Computed values

1. SrRuSi2(100) surface (space group P21/m), 9.0-Å-thick slab: mBEEF electronic density of states near the Fermi level (within about 0.2 eV) 0.378 states/eV per atom
2. Mg4In4Sn (space group I4/mmm): r²SCAN a-axis length 9.812 Å, c 4.398 Å, density 5.297 g/cm3, avg. NN distance rNN 3.167 Å, shortest interatomic distance d_min 3.164 Å
3. Co4ZnAl5 (space group P4/mmm): BEEF-vdW electronic density of states near the Fermi level (within about 0.2 eV) 0.518 states/eV per atom
4. Hf2Rh2Au(100) surface (space group P4/mbm), 11.0-Å-thick slab: HSE12 computed band gap Eg 0.0 eV
5. LiMg3W2Pd18 (space group I4mm): GGA-PBEsol volume per atom 15 Å³ per atom
6. Ti2Se3 (space group R-3c), (10-11) surface, 7.8 Å film: r2SCAN+SOC (remark: doubtful: it includes the strain energy of another functional's geometry) surface formation energy 0.9 J/m²
7. CaMnCl4 (space group P2/m): PBEsol+SOC highest spin magnetic moment among all atomic sites 4.442 Bohr magnetons, largest magnitude of the atomic orbital moment μL 0.002 Bohr magnetons
8. LaInOSe2 (space group Aem2), point defect Y_La, 1 out of 8: rev-vdW-DF2 (remark: doubtful: it includes the strain energy of another functional's geometry) substitutional energy 0.1 eV